Computed values

MgNb$_2$Si (space group P4$_2$/mmc) / r2SCAN / ΔE$_f$ -0.11 eV atom⁻¹
Cu3Ge2Os2O12 (space group Pn-3) / r2SCAN+U / ΔE$_f$ -1.26 eV atom⁻¹
Sc$_3$BeC$_2$H$_2$F (space group P6$_3$mc) / r2SCAN / ΔE$_f$ -1.17 eV atom⁻¹
CsFeO$_2$ (space group P2$_1$2$_1$2$_1$) / HSE06 / ΔE$_f$ -1.75 eV atom⁻¹
AlPO4 (space group Cmmm) / r2SCAN / ΔE$_f$ -2.54 eV atom⁻¹; vs measured: AlPO4 (hexagonal, P3121): formation enthalpy = -1734 kJ/mol (298.15 K)
Ba2SrCu3O7 (space group Pmmm) / r2SCAN / ΔE$_f$ -1.77 eV atom⁻¹
Pd$_6$BiSe$_2$ (space group I4mm) / r2SCAN / ΔE$_f$ -0.23 eV atom⁻¹
Zn$_3$AlCrN$_4$ (space group P1) / r2SCAN / ΔE$_f$ -0.51 eV atom⁻¹
CoGaSe$_3$ (space group Cmc2$_1$) / r2SCAN+rVV10 / ΔE$_f$ -0.48 eV atom⁻¹
CaTi$_2$Te$_5$ (space group P2/c) / r2SCAN / ΔE$_f$ -1.04 eV atom⁻¹
Re$_2$RuZn$_2$P$_3$ (space group Cm) / r2SCAN+rVV10 / ΔE$_f$ -0.31 eV atom⁻¹
Hf$_4$PtSi$_5$ (space group P2$_1$/m) / r2SCAN / ΔE$_f$ -0.79 eV atom⁻¹
knebelite (MnFeSiO$_4$) / r2SCAN / ΔE$_f$ -2.20 eV atom⁻¹
Mn$_2$VTe$_5$ (space group C2/m) / r2SCAN+rVV10 / ΔE$_f$ -0.46 eV atom⁻¹
BiSc$_3$O$_6$ (space group P2$_1$/c) / r2SCAN+rVV10 / ΔE$_f$ -3.23 eV atom⁻¹
TlAsTe$_2$ (space group R$\bar{3}$m) / r2SCAN+rVV10 / ΔE$_f$ -0.12 eV atom⁻¹
Bi$_2$ZrSnS$_6$ (space group P2$_1$/m), non-spin-polarized / r2SCAN+rVV10 / ΔE$_f$ -0.84 eV atom⁻¹
Mn2MoSi (space group Fm-3m) / PBEsol / ΔE$_f$ -0.31 eV atom⁻¹
ThMnAsN (space group P4/nmm) / r2SCAN / ΔE$_f$ -1.44 eV atom⁻¹
Li$_6$Mn$_2$ON$_2$S (space group Pc) / PBE0 / ΔE$_f$ -1.03 eV atom⁻¹
CoGa$_6$O (space group P$\bar{4}$) / r2SCAN / ΔE$_f$ -0.42 eV atom⁻¹
CuFeCrO$_3$ (space group P2$_1$/m) / r2SCAN+U / ΔE$_f$ -1.62 eV atom⁻¹
Rb$_2$NiSe$_3$ (space group P2$_1$/m) / r2SCAN / ΔE$_f$ -0.89 eV atom⁻¹
TiSiOF$_6$ (space group R3c) / r2SCAN+rVV10 / ΔE$_f$ -3.46 eV atom⁻¹